Simulation summary

[r²SCAN] TiMnGe (P-62m): zz component of the Ti electric-field-gradient tensor in its principal axis system = -1.38 ×10²¹ V/m², asymmetry parameter of the electric field gradient at Ti = 0.96, magnitude of the Ti quadrupole coupling constant = 8.25 MHz, highest Ti NQR frequency = 1.59 MHz, zz component of the Mn electric-field-gradient tensor in its principal axis system = 1.22 ×10²¹ V/m², asymmetry parameter of the electric field gradient at Mn = 0.33
[r²SCAN] Nb2CoSi2 (C2/m): relative change in magnetic moment per unit volumetric strain, (dM/M)/(dV/V) = 3.58, B = 209 GPa
[r²SCAN] RuCuZn (P4/nmm): bulk modulus B = 173 GPa
[r²SCAN] Y6Mg5Sb (Cmmm): formation energy from the elements = -0.29 eV atom⁻¹
[r²SCAN] Ca4ScGa5 (P4/mmm): unscreened Drude ħω_p = 5.11 eV, minimum Drude plasma frequency over polarization directions = 3.96 eV, lowest-energy plasmon = 12.64 eV, −Re(ε)/Im(ε) at a wavelength of 633 nm = 0.36, solar absorptance at zero transmittance = 35 %, daylight transmittance of a 10 nm film = 29 %
[r²SCAN] Li3Al2 (R-3m): R(450 nm) = 58 %, R(550 nm) = 56 %, R(633 nm) = 50 %, R(650 nm) = 48 %
[r2SCAN+rVV10] SnNbI6 (C2/m): Curie–Weiss temperature = -20 K
[r²SCAN] Fe3Pt5 (Ibam): N(E_F) with SOC = 0.53 per eV per atom, cohesive energy with SOC = 5.23 eV atom⁻¹